Simulation summary

gaseous CrO2Br2, name: dibromodioxochromium
functional: PBE0-D3(BJ)//ωB97X-D3(BJ)
remark: not checked against measurements; the double hybrid and the other functionals disagree
vertical IP: 10.82 eV
adiabatic ionization energy (rearranged cation): 10.67 eV
electron affinity (vertical): 3.53 eV
adiabatic electron affinity: 3.99 eV
first VDE of the corresponding monoanion: 4.33 eV

interstitial La in OSG (SiCOH) (a quarter of bridging linkages CH2), charge +2, Fermi level at mid-gap, mean over cells' lowest sites
functional: DFT-r2SCAN
remark: not checked against measurements; the glass is a bond-switching model
solution energy with respect to elemental bulk La: 0.76 eV
solution energy relative to a free lanthanum atom: -3.17 eV

RuCl2(CO)3* + O* → RuCl2(CO)2* + CO2* step on the (0001) surface of Ru
functional: harmonic transition-state theory on optB88-vdW//rev-vdW-DF2
remark: the same calculation in rev-vdW-DF2 missed its lab check on barriers; the saddle is only one stage's, and another may be higher; DFT didn't follow the whole path; further bonds break past the saddle
200 °C forward rate constant per site at unit coverages, log10(k/s⁻¹): -6.1
300 °C forward rate constant per site at unit coverages, log10(k/s⁻¹): -2.9
400 °C forward rate constant per site at unit coverages, log10(k/s⁻¹): -0.7
log10 of the backward rate constant in site⁻¹ s⁻¹ at 300 °C and unit coverages: 5.4

gas-phase dissociation Co(C2Me2)(CO)(NO)⁺ → Co(C2Me2)(NO)⁺ + CO, C2Me2: 2-butyne
functional: ωB97M-V//ωB97X-D3(BJ)
remark: not checked against measurements; far from the other functionals; spin-contaminated; a ground state's spin is unsure
E_diss at 0 K: 0.92 eV

gas-phase reaction TeHPh → Te + C6H6
functional: r2SCAN-D4//PBE0-D3(BJ)
remark: not checked against measurements; spin-orbit coupling is treated only roughly
enthalpy of reaction at 298 K: 69.1 kJ mol⁻¹

Al,Ge-codoped polar orthorhombic (Pca2_1) Hf0.5Zr0.5O2 with Al on 12.5% and Ge on 6.25% of the cation sites and compensating vacancies on 3.12% of the O sites, stress-free, one quasi-random Hf13Zr13Al4Ge2O62 cell
functional: r2SCAN+rVV10
remark: the polar phase is strongly distorted
average Z*_Born(Al): 3.27 e
average Z*_Born(Hf): 5.13 e
average Z*_Born(Zr): 5.22 e
average Z*_Born(Ge): 4.33 e
average Z*_Born(O): -2.52 e

[GaCl4]⁻ anion in water, tetrahedral, singlet
functional: B3LYP-D4/C-PCM with no outer waters
zero-point energy (ZPE): 11.9 kJ mol⁻¹
harmonic vibrational wavenumber of the in-phase Ga–ligand stretch: 325 cm⁻¹
Ga coordination number: 4

yttrium replacing hafnium paired with a vacancy of oxygen at the 180-degree domain wall on (010) in polar orthorhombic (Pca21) HfO2, with the tetragonal pattern reversed and the polar layers in register, which is locally Pbca, charge +1, defect at (0, 0, 0) and (0.25, -0.25, -0.25) of the non-polar parent's cell, 3-fold O site, one defect per 53 Å² of wall, wall moving with oxygen staying in its cation tetrahedron
functional: r2SCAN on r2SCAN+rVV10 geometries
remark: not checked against measurements
energy barrier for moving the defect-free domain wall over the same wall area: 2.063 eV

Mo + Xe system (two neutral atoms in free space), lowest electronic state found, relative to the separate atoms
functional: scalar-relativistic CCSD(T)
remark: not checked against measurements
two-body interaction energy at 0.35 Å separation: 8669.5 eV
two-body interaction energy at 0.4 Å separation: 5974.4 eV
two-body interaction energy at 0.45 Å separation: 4308.8 eV
two-body interaction energy at 0.5 Å separation: 3210.8 eV
two-body interaction energy at 0.6 Å separation: 1847.0 eV
two-body interaction energy at 0.7 Å separation: 1074.0 eV

iridium tetrafluoride (Fdd2)
functional: RPBE//rev-vdW-DF2
remark: not checked against measurements; open d shells are described poorly without a U
heat of formation at 298 K from solid iridium and F2 gas at 1 bar, with harmonic phonons: -1.254 eV per atom

model of the native oxide film on cobalt, wurtzite CoO(0001) with bridging OH at a surface density of 5.7 nm⁻², reaction O-H* + Ru(tmm)(CO)3 → O-Ru(CO)3(tmm·H)* (Ru(tmm)(CO)3 = tricarbonyl(trimethylenemethane)ruthenium) at a full inhibitor layer of acetylacetone (enol) (bound by Hacac + OH* → C5H7O2* + H2O; 2.8 per nm²), less one molecule per cell,, 1.40 nm² cell
functional: HSE06-D3(BJ)//r2SCAN+rVV10
remark: not checked against measurements; from a constrained structure, not a true saddle; the true top may be higher
transition-state level, with the zero of energy at the separated reactants: 1.14 eV
E_a from the adsorbed state: 1.80 eV
inhibitor-induced shift in transition-state energy (inhibited minus uninhibited surface, each at its best site): 0.77 eV

gaseous IrCp(C4H6)⁺, doublet, cation of: (butadiene)(cyclopentadienyl)iridium
functional: ωB97X-D3(BJ)
Ir partial atomic charge (Hirshfeld): 0.30 e
Cp ligand charge (Hirshfeld): 0.38 e
Hirshfeld charge on the butadiene ligand: 0.32 e
integrated spin density on the Ir atom (Hirshfeld partitioning): 0.52
total Hirshfeld spin population of the C5H5 fragment: 0.21
Hirshfeld spin population on the butadiene ligand: 0.27

the gas-phase dissociative ionization e⁻ + MoO2FCl → MoO2F + Cl⁺ + 2 e⁻
functional: ωB97M-V//ωB97X-D3(BJ)
remark: not checked against measurements
minimum energy thermochemically required for the reaction at 0 K: 17.15 eV

third transition state for In–As bond cleavage in In(OH)2(H2O)-AsH2 (InAs cluster model) by HF in water, 3 further explicit waters, etchant at 1 mol/L, a path on which the metal first binds the new group; at this point: In-As breaks
functional: ωB97M-V/SMD//B3LYP-D4
In–As(leaving group) Wiberg bond index: 0.12
IAO partial charge of the central In: 1.64 e
IAO partial charge of the leaving arsenic atom: 0.15 e

gas-phase dissociative electron attachment e⁻ + InMe(NH2) → InMe⁻ + NH2
functional: PBE0-D3(BJ)//ωB97X-D3(BJ)
remark: not checked against measurements
minimum energy thermochemically required for the reaction at 0 K: 1.40 eV

non-crystalline Al2O3 with 7.2 surface OH groups per square nanometer, H2 adsorbed on a full inhibitor layer of butylphosphonic acid (bound by BuPO3H2 + OH* → PC4H10O3* + H2O; 5.4 per nm²), 1.11 nm² cell
functional: r2SCAN+rVV10
remark: one patch of a glass that a learned potential made; the reference surface relaxed to a lower form; the slab has a lower form
shortest hydrogen–oxygen distance, from the molecule to the surface: 2.53 Å
net QTAIM (Bader) charge of the adsorbed species: 0.00 e

elementary step CH3CH2C* + * → CH3CHC* + H* on tetragonal MoSi2(112) with Si termination
functional: optB88-vdW//rev-vdW-DF2
remark: the same calculation in rev-vdW-DF2 missed its lab check
intrinsic activation energy of the surface step, from the adsorbed reactant: 1.16 eV

otherwise hydrogen-terminated Si(110) surface, gain peak (mostly the Si-H stretch of SiH bonded to three Si) in the infrared difference spectrum (after less before, reacting groups only, field normal to the surface, 20 cm-1 line width) of the step AsH3(g) → AsH2* + H* (at two bonded surface atoms (bare Si and bare Si)), 1.3 nm² cell
functional: r2SCAN+rVV10
remark: not checked against measurements; this method's intensities are noisy on Si and Ge, and weak ones by twofold or more; the product may have lower forms
gain in integrated IR intensity per cell, taken as that of one line of matching height: 14 km/mol

GaSb (F-43m), Sb on Ga's site at the intrinsic stacking fault on (111), charge 0
functional: HSE06 on r2SCAN geometries
remark: not checked against measurements
ΔE_seg (site adjacent to the fault plane, nearest position, negative = segregation favored): -0.204 eV

the aqueous equilibrium [Ba(H2O)9]²⁺ + HO2⁻ ⇌ [Ba(HO2)(H2O)8]⁺ + H2O, ligand, in any protonation state: peroxide
functional: ωB97M-V/SMD//B3LYP-D4 with 12 explicit outer waters
remark: this method missed its lab check; the method's mean absolute error on like measurements is 1.8 log units
decadic logarithm of the complexation constant at 25 °C: 1.0
standard Gibbs free energy of reaction at 25 °C: -5.6 kJ mol⁻¹

CCHCC* → CCHC* + C* on Ir(211)
functional: optB88-vdW//rev-vdW-DF2
remark: the same calculation in rev-vdW-DF2 missed its lab check
intrinsic activation energy of the surface step, from the adsorbed reactant: 1.52 eV

Mg-substituted polar orthorhombic ZrO2 with Mg on 3.12% of cation sites and 1.56% of the O sites vacant to compensate it, (001) film at -2% biaxial strain, one quasi-random Zr31MgO63 cell, uniform polarization reversal with oxygen crossing the cation planes, through Pbcm
functional: DFT (LDA)
remark: not checked against measurements
energy barrier to polarisation reversal, ΔE_b: 127.5 meV per formula unit
ΔE(reversed − initial), same dopant site occupancy: -0.1 meV per formula unit
c-axis spontaneous polarization, half the polarization change on switching: 65.6 μC/cm2

AlEt3 adsorbed on Si0.5Ge0.5(100)-(2×1), with one H on each dimer atom, coverage 0.82 per nm², reacted: split into AlC4H10 (on Ge) and C2H5 (on Si), 1 Al-C bond opened
functional: r2SCAN+rVV10
remark: not checked against measurements; one random arrangement of the alloy; counts from the monomer, though the vapour can be largely dimers; other products may be lower
reactive adsorption energy relative to the gas-phase molecule (negative = exothermic): -0.98 eV

Si-terminated NbSi2(10-12) with one Nb atom 0.7 Å below the surface replaced by Sb, Sb relaxes off the site
functional: rev-vdW-DF2
h_Sb above the clean-surface top atomic plane: 1.14 Å
off-site relaxation distance of antimony: 2.38 Å
shortest Sb–Si distance: 2.64 Å
shortest Sb–Nb distance: 3.00 Å
q_Bader(Sb): -0.02 e
maximum host-atom displacement: 0.84 Å

bare Mo(110) vs. methylated a-SiO2 as a SiOCH model (2.8 nm⁻² Si-CH3, 1.4 nm⁻² OH), initial uptake of bis(ethylcyclopentadienyl)ruthenium after the inhibitor (dimethylamino)trimethylsilane (100 Pa; a full layer wherever it stays), precursor at 10 Pa
functional: transition-state theory on optB88-vdW//r2SCAN+rVV10 (no better than guessing on published processes)
remark: r2SCAN+rVV10 missed its lab check on sticking probabilities; first steps on ideal surfaces, not a film's selectivity; one patch of a glass that a learned potential made; the slab may have a lower form; this approach missed its lab check on selectivity; uptake on Mo(110) may be too high
decadic logarithm of the uptake rate ratio r(Mo(110))/r(SiOCH) at 150 °C: 14.5
decadic logarithm of the uptake rate ratio r(Mo(110))/r(SiOCH) at 250 °C: 10.6
decadic logarithm of the uptake rate ratio r(Mo(110))/r(SiOCH) at 350 °C: 8.1

vapor-phase dissociation of [NbF5]2 to two NbF5 molecules
functional: B2GP-PLYP-D3(BJ)//ωB97X-D3(BJ)
remark: not checked against measurements
0 K bond dissociation energy: 1.08 eV

aqueous oxidation of the Si-Si bond of Si(SiH3)F2-SiH3 (a cluster model of silicon) by H2O2 with F⁻, 3 further explicit waters, etchant at 1 mol/L, its parts already together, multistep oxidation
functional: LC-ωPBE-D3(BJ)/SMD//B3LYP-D4
remark: this method missed its lab check
overall free-energy barrier ΔG‡ (25 °C, largest climb from the reactants or any earlier minimum, even an off-pathway one): 66.2 kJ mol⁻¹
log10 of the Eyring rate constant per bond (s⁻¹) at 25 °C and 1 M preassociated etchant: 1.2

gas-phase reaction Co(dmap)2 + H2O → Co(OH)(dmap) + Hdmap, dmap: 1-dimethylamino-2-propoxo
functional: transition-state theory on ωB97M-V//PBE0-D3(BJ)
remark: not checked against measurements; the saddle lies below the separated products; spin-contaminated; the products need a change of spin; the barrier from the reactants' complex may be much higher
log10 of the reaction frequency per molecule (s⁻¹) in 100 Pa of co-reactant at 200 °C: 0.6
log10 of the reaction frequency per molecule (s⁻¹) in 100 Pa of co-reactant at 300 °C: 0.9
log10 of the reaction frequency per molecule (s⁻¹) in 100 Pa of co-reactant at 400 °C: 1.1

amorphous In-Ga oxide (In:Ga = 1:1), O atom (bonded to 1 In and 2 Ga; 3.32 Å from the defect) (the lower in coupling of 2 such) at an O vacancy (charge +2; the missing O was bonded to 2 In and 1 Ga; nearest metals In at 2.1 Å, In at 2.7 Å, Ga at 3.0 Å, Ga at 3.1 Å and Ga at 3.2 Å)
functional: DFT-r2SCAN
remark: such values missed their lab check; a learned potential made the glass; includes a lasting rearrangement of the glass
¹⁷O quadrupolar coupling constant C_Q: 3.09 MHz
EFG tensor asymmetry: 0.76

InGaZnO4:Se (R3m, 2.78% substitution on the O site, [Se] = 1.4×10²¹ cm⁻³), crystal with Ga and Zn in separate layers, periodic array of neutral dopants, site beside 1 Ga and 3 Zn, at the undoped r2SCAN lattice, site symmetry m, no spin-orbit coupling
functional: TASK on r2SCAN geometries
remark: not checked against measurements; another form is close in energy, and other methods may prefer it
rms electron–impurity matrix element times supercell volume at momentum transfer 0.73 Å⁻¹, 1.51 eV from the band edge: 21 eV Å³

bixbyite indium oxide (Ia-3), P at the In position (P_In), on the 24d site with 6 O neighbours at a mean 2.19 Å
functional: DFT-r2SCAN
Bader charge on P for defect charge state q = +2: 3.84 e

amorphous InGaZnO4 cooled from the melt at 270 K/ps, O atom (bonded to 2 In and 1 Zn; 2.97 Å from the defect) at an O vacancy (charge +2; the missing O was bonded to 2 In and 2 Zn; nearest metals In at 2.2 Å, In at 2.4 Å, Zn at 2.7 Å, Zn at 2.9 Å and Zn at 3.1 Å)
functional: DFT-r2SCAN
remark: not checked against measurements; a learned potential made the glass; without the cell's charged background, about 0.2 eV higher per unit of positive charge; with the core hole its sign may differ
O 1s binding energy shift without final-state effects, relative to the O average in the defect-free film: 0.16 eV
defect-induced initial-state shift in the O 1s binding energy of the same atom: 0.51 eV